| formula | symmetry | case | functional | remark | result | observed |
|---|---|---|---|---|---|---|
| CoAg | P-6m2, #187 | uniaxial [11-20] strain of -3.6% | DFT-LDA | - | net magnetic moment μ 0.8 μ_B/atom | - |
| TlIn2 | P6/mmm, #191 | using the TlBi2 cell parameters | vdW-DF-cx | - | DOS within ~0.2 eV of E_F 0.540 states/eV per atom; mean carrier speed at the Fermi energy 9.045 10⁵ m/s | - |
| TaNbO5 | P2/m, #10 | -1% biaxial strain parallel to (100) | DFT (PBEsol) | - | direction-averaged hole mass m_h (harmonic mean) 1.698 m_0; energy difference ΔE with respect to the unstrained lattice 2.683 meV/atom; average in-plane stress (σ_xx + σ_yy)/2 (tensile > 0) -3.219 GPa | - |
| MnSi | P63/mmc, #194 | - | DFT (PBE) | - | heat of formation 0.2 eV atom⁻¹ | MnSi (P213): formation enthalpy = -60.7 kJ/mol, or -0.315 eV/atom (298 K) |
| CuSnO2 | P4mm | - | DFT-LDA | - | average volume per atom 15 Å³ per atom | - |
| ReFePt2 | Pmmm, #47 | - | DFT (PBE) | not the ground state | net magnetic moment μ 0.0 μ_B/atom | - |
| BN | F-43m, #216 | at 4.5 GPa | DFT (PBE) | - | lattice parameter a 3.609 Å; crystal density 3.506 g cm⁻³; average nearest-neighbor distance ⟨d_NN⟩ 1.563 Å | BN (cubic (borazon), F-43m) at ambient pressure: density = 3.45 g/cm³ (single crystal); BN (zinc blende, F-43m): a = 3.615 Å (high-pressure form) |
| marcasite FeS2 | Pnnm, #58 | (001) in-plane biaxial strain of +2%, no out-of-plane cell relaxation | DFT (PBEsol) | - | computed smallest direct gap 1.104 eV | - |